Calculated properties

isotropic Eliashberg theory in PBEsol predicts that orthorhombic BaPtGe2 (space group Cmcm) has an isotropic Eliashberg T_c of 2.1 K.

r²SCAN predicts that tetragonal LaNi5Sb3 (space group P4/mmm) has a volume per atom of 17.4 A^3/atom.

r2SCAN+rVV10 predicts that orthorhombic BaCd2 (space group Imma) has a ΔH_f of -0.37 eV per atom.

r²SCAN gives trigonal Sr2Pb2Al2O7 (space group P-3m1) an average electron effective mass of 0.50 m0.

anisotropic Eliashberg theory in PBEsol gives B2 YbTl an anisotropic Eliashberg T_c of 0.0 K.

r²SCAN gives orthorhombic Ca5Ga2N4 (space group Cmce) a volumetric mass density of 3.43 g/cm3, a formation energy with respect to competing phases of -10 meV/atom, a cohesive energy per atom of 4.14 eV per atom and a DOS(E_F) of 0.22 per eV per atom. When Ca5Ga2N4 (phase not stated) is measured, the density is 3.42 g/cm³ (orthorhombic, X-ray density).

r²SCAN predicts that tetragonal ZrVAs (space group I4/mmm) has a largest atomic magnetic moment of 1.15 μB, a magnetization of 0.00 T, a magnitude of the spin polarization at the Fermi level of 0.0 % and an E(lowest non-FM order) − E(FM) of -34 meV per magnetic atom.

PBEsol predicts that tetragonal Nb3Ga2 (space group P4/mbm) has a constant-volume pressure rise per kelvin at 300 K from DFT-PBEsol of 3.84 MPa/K and an absolute value of the average CLTE at 300 K, calculated with PBEsol of 7.1 ppm/°C.

r2SCAN+rVV10 predicts that Hg3Ta2(SO4)F10 (space group Fdd2) has a minimum optical vibrational frequency of 27 cm⁻¹ and an ω_max(Γ) with LO–TO splitting of 1224 cm⁻¹.

r2SCAN+rVV10 predicts that BaCu2S2 (space group I4/mmm) has a volumetric mass density of 5.81 g/cm3, a formation energy with respect to competing phases of 8 meV/atom and a cohesive energy per atom of 4.46 eV per atom.

r2SCAN+D4 gives Zr2Se3 (space group R3m) an energy width ΔE of the transparent range above the lowest plasmon resonance of 0.11 eV, a width of the hyperbolic energy window of 0.00 eV, a CIELAB chroma of 2, a CIE L* of 69, an a* (redness/greenness) of -2 and a CIELAB yellow-blue coordinate b* of 0.00.

HSE06+D3 gives orthorhombic BiBr2F (space group Pmmn) a calculated band-gap energy of 3.01 eV.

linear response in PBEsol gives SrPdSi (space group P213) a λ_e-ph of 0.18.

r²SCAN predicts that monoclinic Na5Ca2Al(PO4)4 (space group Cc) has a maximum longitudinal piezoelectric strain coefficient of 7.1 pC/N, a maximum longitudinal piezoelectric constant e_33 of 0.39 C m⁻², a largest thin-film transverse piezoelectric coefficient e31,f of 0.56 C m⁻², a maximum longitudinal piezoelectric voltage coefficient of 94.4 mV m/N, a max. harvester FoM e31,f²/ε of 4.5 GPa and a hydrostatic charge constant (d_h) of 4.3 pC/N.

r2SCAN's bands fitted to HSE06's (with spin-orbit coupling) predicts that monoclinic ZrCl2 (space group C2/m) (temperature: 600, bands: hse06, doping: 20) has a HSE06+SOC band gap of the bands used (negative for band overlap) of 1.02 eV.

r2SCAN+rVV10 gives orthorhombic SBr4 (space group Pmmn) a ΔH_f of 0.02 eV per atom.

r2SCAN+rVV10 gives monoclinic TlZnMoO4(OH) (space group P21) a volumetric mass density of 5.67 g/cm3 and a cohesive energy per atom of 4.62 eV per atom.

r²SCAN gives hexagonal ordered LaMg1.5Cd0.5 (space group P63/mmc) a ΔH_f of -0.22 eV per atom.

r2SCAN+rVV10 predicts that CsGdS2 (space group R-3m) has a calculated band-gap energy of 2.47 eV.

r2SCAN+rVV10 gives cubic Li4CuCl3 (space group Pm-3m) an average electron effective mass of 0.49 m0.

anisotropic Eliashberg theory in PBEsol predicts that cubic RhZnSb (space group F-43m) has an anisotropic Eliashberg T_c of 4.5 K.

r²SCAN gives Na2TlAgBr4 (space group P4/mmm) a high-frequency dielectric constant ε_∞ of 4.03, a minimum optical vibrational frequency of -35 cm⁻¹ and an ω_max(Γ) with LO–TO splitting of 162 cm⁻¹.

r²SCAN predicts that orthorhombic Ag2BaSiTe4 (space group I222) has a ΔH_f of -0.63 eV per atom.

r2SCAN+rVV10 gives PbSb2O6-type SrSb2O6 (space group P-31m) a highest hole effective mass in any crystal direction of 8.12 m0, a VB1–VB2 splitting at the VBM of 0.44 eV, a minimum energy separation to the next conduction band for states near the CBM of 2.89 eV and a smallest separation ΔE_min to the next band for near-edge hole states of 0.09 eV.

r2SCAN+rVV10 predicts that orthorhombic K2NaBP2 (space group Immm) has a mean refractive index change per unit pressure of 13.79 10⁻³ per GPa, a maximum stress-optic constant C of 77.72 per TPa and a maximum M_2 (longitudinal acoustic mode) of 22.79 10⁻¹⁵ s³/kg.

r2SCAN, of the electrons alone, at long wavelengths predicts that monoclinic Sc2Se3 (space group C2/m) has a refractive index of 2.909 and a birefringence of 0.113.

r²SCAN predicts that NeIr4P12 (space group Im-3) has a G of 131 GPa and a Young's modulus (Y) of 318 GPa.

r²SCAN predicts that orthorhombic Rb2NiP2 (space group Cmcm) has a high-frequency dielectric constant ε_∞ of 6.86.

HSE06 gives monoclinic TlSbSe2 (space group C2/c) a calculated minimum direct band gap of 1.52 eV. Experiment gives TlSbSe2 (monoclinic, P21) a band gap of 0.82 eV (single crystal).

r²SCAN gives K2NiS2 (space group Immm) a high-frequency dielectric constant ε_∞ of 5.12.

PBE gives Rh3PtGaSi3 (space group R3) a ΔH_f of -0.71 eV per atom.

r2SCAN with spin-orbit coupling gives rhombohedral Ba3SnS4 (space group R3m) a r2SCAN+SOC band gap of 1.69 eV.